Simulation summary

Within r2SCAN meta-GGA, a (100)-oriented surface of Ca4BiPO [I4mm, #107] (top layer Ca4BiPO, then Ca4BiPO) is found to have a change in distance of the outermost Bi atoms from the slab midplane on relaxation of 0.17 Å, a change in distance of the outermost P atoms from the slab midplane on relaxation of -0.39 Å and a change in distance of the outermost O atoms from the slab midplane on relaxation of -0.05 Å.
Within r2SCAN meta-GGA, a (10-11)-oriented surface of NaYbS2 [R-3m, #166] (top layer a half-occupied layer of S, then a half-occupied layer of Yb, a half-occupied layer of S and Na) is found to have a change in distance of the outermost S atoms from the slab midplane on relaxation of -0.16 Å.
Within r2SCAN meta-GGA, a (0001)-oriented surface of CaSn(BO3)2 [R-3, #148] (top layer a half-occupied layer of Ca, then BO3) is found to have a change in distance of the outermost Ca atoms from the slab midplane on relaxation of -0.57 Å.
Within r2SCAN meta-GGA, a (010)-oriented surface of AgSiTeO6 [C2/c, #15] (top layer Si, then 2 O and 2 O) is found to have a change in distance of the outermost Si atoms from the slab midplane on relaxation of -0.39 Å.
Within r2SCAN+U, a (01-12)-oriented surface of MnPtF6 [R-3, #148] (top layer F, then 2 F) is found to have a change in distance of the outermost F atoms from the slab midplane on relaxation of 0.02 Å.
A (10-1)-oriented surface of MoO2(NO3)2 [P21/c, #14] (top layer a half-occupied layer of O, then N, 2 O, O, Mo, O, a half-occupied layer of O and 2 O) was studied in r2SCAN+rVV10, where its change in distance of the outermost O atoms from the slab midplane on relaxation equals -0.05 Å.
The (001) surface of YAgSe2 [P212121] (ending in Se over YAg, Se and Se) was studied in r2SCAN meta-GGA, where its change in distance of the outermost Se atoms from the slab midplane on relaxation equals 0.07 Å.
A (110)-oriented surface of GeS2 [I-42d, #122] (top layer a half-occupied layer of Ge, then S) was studied in r2SCAN meta-GGA, where its change in distance of the outermost Ge atoms from the slab midplane on relaxation equals -1.25 Å.